OH-terminated amorphous HfO2 (6.7 OH nm⁻²), reaction O-H* + HfCp(NMe2)3 → O-Hf(C5H5)(NMe2)2* + HNMe2 (HfCp(NMe2)3 = (cyclopentadienyl)tris(dimethylamido)hafnium) at a full inhibitor layer of 1,2,4-triazole (bound by triazole + OH* → C2H2N3* + H2O; 4.2 per nm²), less one molecule per cell,, 1.19 nm² cell
functional: ωB97M-V//r2SCAN+rVV10
remark: not checked against measurements; a surface atom is drawn up, over an unknown barrier; one patch of a glass that a learned potential made
ΔE, separated reactants → adsorbed products: -1.24 eV
overall reaction energy, separated reactants to separated products: -0.64 eV